Calculated properties

| compound | symmetry | method | remark | ΔH_mix relative to CdZn2O3 (P21) and CdMg2O3 (P21) [meV/atom] |
|---|---|---|---|---|
| Cd2MgZn3O6 | Cm, no. 8 | CAM-B3LYP | doubtful: it includes the strain energy of another functional's geometry | -0.212 |